Calculated properties

crystal & space group & theory & average volume per atom [Å³ per atom] \\
\hline
TiSnO4 & I-4m2 & rigid-ion Morse (force field) & 12.3 \\